Simulation summary

[PBE] FeMnNi4Pt2 [#12]: formation energy = -0.19 eV/atom